Simulation summary

Q: What does r2SCAN give for substitutional Ca on the Pt site (Ca_{Pt}) in fluorite-type Sn2Pt (1 of 8 replaced) (remark: doubtful)?
A: The substitution energy is 2.58 eV.

Task: estimate the vdW-DF3-opt2 result for substitutional Hf on the Ta site (Hf_{Ta}) (next to 4 Mo and 4 Ta) in MoTa7 in P-1 (1 of 28 replaced) (remark: doubtful: it includes the strain energy of another functional's geometry).
Answer: substitution energy 0.27 eV

Task: estimate the r2SCAN+rVV10 result for substitutional Se on the S site (Se_{S}) in CuCsS in Cmcm (1 of 12 replaced).
Answer: substitution energy 0.32 eV

Q: What does r2SCAN give for substitutional Cr on the Fe site (Cr_{Fe}) (site 2 of 2) in Al4Fe3Mn in P4/mmm (1 of 12 replaced) (remark: doubtful: the cells may be in different spin or electronic states, so their differences needn't come from the stated change)?
A: The substitution energy is -0.36 eV.

Q: What does r2SCAN+SOC give for substitutional Zr on the Ti site (Zr_{Ti}) in Ni3Ti2Si4 in P21/c (1 of 8 replaced) (remark: doubtful: it includes the strain energy of another functional's geometry)?
A: The substitution energy is -0.33 eV.

Task: estimate the MACE-MPA-0 (machine-learned potential) result for substitutional Ga on the In site (Ga_{In}) in pyrochlore-type In2Si2O7 (1 of 8 replaced).
Answer: substitution energy -0.49 eV

Task: estimate the PBEsol result for substitutional Hg on the Ga site (Hg_{Ga}) (site 2 of 2) in Ga2In3P4As in Cm (1 of 6 replaced) (remark: doubtful).
Answer: substitution energy 1.41 eV

Task: estimate the HSE06 result for As substituting for N (site 3 of 5) in Hf3Zr3CN5 in Pmm2 (1 in 10).
Answer: substitution energy 4.38 eV

Task: estimate the BEEF-vdW result for substitutional P on the Sb site (P_{Sb}) in Sr3BSbO3 in P63/mmc (1 of 6 replaced) (remark: doubtful: it includes the strain energy of another functional's geometry).
Answer: substitution energy 0.14 eV

Q: What does LDA give for substitutional Cd on the In site (Cd_{In}) (site 5 of 6) in Al2In6P5Sb3 in Pm (1 of 12 replaced) (remark: doubtful: it includes the strain energy of another functional's geometry)?
A: The substitution energy is 0.24 eV.

Task: estimate the HSE06 result for substitutional In on the Pd site (In_{Pd}) (next to 8 Pd and 3 Te) in GaPd8Te2 in P-1 (1 of 24 replaced) (remark: doubtful: it includes the strain energy of another functional's geometry).
Answer: substitution energy 0.14 eV

Task: estimate the HSE06 result for substitutional Pb on the Hf site (Pb_{Hf}) (site 2 of 2) in Ti2Hf3N5 in I4/mmm (1 of 15 replaced) (remark: doubtful: it includes the strain energy of another functional's geometry).
Answer: substitution energy 8.17 eV

Task: estimate the HSE06 result for substitutional Te on the Sb site (Te_{Sb}) (site 2 of 4) in Ga2In3PSb4 in R3m (1 of 16 replaced) (remark: doubtful: it includes the strain energy of another functional's geometry).
Answer: substitution energy 0.04 eV

Q: What does SevenNet-l3i5 (machine-learned potential) give for substitutional Hf on the Ta site (Hf_{Ta}) in Al5Zn2Ta in C2/m (1 of 4 replaced)?
A: The substitution energy is -0.37 eV.

Task: estimate the r2SCAN result for substitutional Zr on the Ca site (Zr_{Ca}) in Al2CaO4 in P21/m (1 of 4 replaced).
Answer: substitution energy 3.28 eV

Q: What does SevenNet-0 (machine-learned potential) give for substitutional Al on the B site (Al_{B}) in Pt3B in P2221 (1 of 8 replaced)?
A: The substitution energy is -0.98 eV.

Q: What does HSE06 give for Cl substituting for S in MgHg3S4 in P-43m (1 in 32)?
A: The substitution energy is -0.05 eV.

Task: estimate the r2SCAN result for substitutional Sb on the Si site (Sb_{Si}) (next to 8 Mo and 2 Si) in D8m Mo5Si3 (1 of 18 replaced).
Answer: substitution energy 3.26 eV

Q: What does PBEsol give for substitutional Pt on the Ni site (Pt_{Ni}) in NiPdGe in P4/nmm (1 of 8 replaced)?
A: The substitution energy is 0.16 eV.

Task: estimate the r2SCAN result for Cd substituting for Bi (next to 8 Bi and 4 Sr) in SrCaBi6 in P4/mmm (1 in 24) (remark: doubtful).
Answer: substitution energy 0.14 eV

Task: estimate the r2SCAN+SOC result for substitutional Sn on the In site (Sn_{In}) in In3AgPdIrY3 in P3 (1 of 9 replaced) (remark: doubtful: it includes the strain energy of another functional's geometry).
Answer: substitution energy -0.17 eV

Task: estimate the LDA result for Mg substituting for Ni in Ni3N in P6322 (1 in 18) (remark: doubtful: it includes the strain energy of another functional's geometry).
Answer: substitution energy -0.27 eV

Task: estimate the r2SCAN result for substitutional Al on the Ni site (Al_{Ni}) (site 1 of 3) in Ni7Co in P-6m2 (1 of 21 replaced).
Answer: substitution energy -1.66 eV

Q: What does PBEsol give for substitutional Se on the Te site (Se_{Te}) (next to 3 Ag and 3 Sb) in Ag4GeSb3Te8 in R-3m (1 of 16 replaced)?
A: The substitution energy is -0.17 eV.

Task: estimate the HSE06 result for substitutional Sn on the In site (Sn_{In}) in InTe-II (1 of 16 replaced).
Answer: substitution energy 0.29 eV

Q: What does PBEsol give for substitutional Pb on the In site (Pb_{In}) (12-fold site) in In6Pt4Ba in P-6m2 (1 of 18 replaced)?
A: The substitution energy is 0.53 eV.

Task: estimate the HSE06 result for I substituting for Se in MgAl2Se4 in I-4 (1 in 20) (remark: doubtful: it includes the strain energy of another functional's geometry).
Answer: substitution energy 2.83 eV

Q: What does LDA give for substitutional Co on the Cu site (Co_{Cu}) in Al4Cu4La3 in I-42m (1 of 12 replaced) (remark: doubtful: it includes the strain energy of another functional's geometry)?
A: The substitution energy is 0.45 eV.

Q: What does mBEEF give for substitutional Se on the Al site (Se_{Al}) in chalcopyrite AlCuS2 (1 of 8 replaced) (remark: doubtful: it includes the strain energy of another functional's geometry)?
A: The substitution energy is 5.25 eV.

Q: What does r2SCAN-L give for Ba substituting for Sr in Na2SrO2 in P-3m1 (1 in 6) (remark: doubtful: it includes the strain energy of another functional's geometry)?
A: The substitution energy is 0.40 eV.

Task: estimate the PBEsol result for substitutional Pb on the In site (Pb_{In}) (site 6 of 6) in In3P2Sb in Cm (1 of 18 replaced) (remark: doubtful).
Answer: substitution energy 1.03 eV

Q: What does PET-OMat-S (machine-learned potential) give for substitutional Bi on the P site (Bi_{P}) in AuK2P in Cmcm (1 of 8 replaced)?
A: The substitution energy is 0.52 eV.